| crystal | symmetry | case | theory | remark | substitution energy [eV] |
|---|---|---|---|---|---|
| magnesium indium chromium sulfide (Mg2InCr3S8) | R-3m | P incorporated on the S sublattice (next to 3 Cr and 1 Mg), 1/16 substitution | DFT (PBEsol) | not the ground state | 2.08 |
| Zr-Ir-In compound ZrIr2In | I4/mmm | Sn incorporated on the In sublattice, 1/8 substitution | BLYP | doubtful: it includes the strain energy of another functional's geometry | 0.26 |
| silver indium hafnium sulfide (AgInHfS4) | Imma | Ge incorporated on the In sublattice, 1/4 substitution | rev-vdW-DF2 | - | 1.02 |
| As1 Ga1 In1 P1 | P-4m2 | Ge incorporated on the P sublattice (next to 4 In), 1/8 substitution | DFT (r2SCAN) | - | 1.48 |
| Zr-Ir-Pd compound ZrIr2Pd | P4/mmm | W incorporated on the Zr sublattice, 1/8 substitution | TM | doubtful: it includes the strain energy of another functional's geometry | 1.95 |
| Ge4 Si1 | Cm | Sn incorporated on the Si sublattice (site 2 of 2), 1/6 substitution | PET-MAD-S 1.6+D3(BJ) (machine-learned potential) | - | 0.27 |
| Y2RhSi3 | P63/mmc | Ta substituting for Y (next to 12 Si), 1 in 8 | DFT (PBEsol) | - | 2.47 |
| distorted perovskite SrHfS3 | - | K incorporated on the Sr sublattice, 1/8 substitution | DFT (r2SCAN) | doubtful | 3.72 |
| Ga2AlPSb2 | Cm | Te substituting for Sb, 1 in 10 | DFT (PBEsol) | doubtful | 0.25 |
| Ga8 S1 Se4 Te3 | P1 | As incorporated on the Te sublattice (site 1 of 3), 1/6 substitution | r2SCAN+D3(BJ) | doubtful: it includes the strain energy of another functional's geometry | 0.86 |
| Sn3Ge4 | R-3m | Ga substituting for Ge (site 2 of 4), 1 in 24 | PET-OMAD-S (machine-learned potential) | - | 0.12 |
| Ta-Ni-Ga compound TaNiGa | P31m | Ge incorporated on the Ga sublattice, 1/9 substitution | SG4 | doubtful: it includes the strain energy of another functional's geometry | 0.06 |
| Hf-V-Zn compound Hf3VZn8 | Cm | Ga incorporated on the Zn sublattice (site 2 of 4), 1/24 substitution | hybrid DFT (HSE06) | - | -0.39 |
| zirconium titanium tin sulfide (ZrTiSnS6) | - | Br incorporated on the S sublattice (site 1 of 2) in a sheet, 1/24 substitution | DFT (r2SCAN) | - | -0.61 |
| chalcopyrite CdSiAs2 | I-42d | W substituting for Cd, 1 in 8 | hybrid DFT (HSE06) | doubtful: it includes the strain energy of another functional's geometry | 3.66 |
| Sn2Pt2S5Se3 | P3m1 | Ga substituting for Pt (next to 6 S), 1 in 6 | HSE06+D3(BJ) | doubtful: it includes the strain energy of another functional's geometry | -0.17 |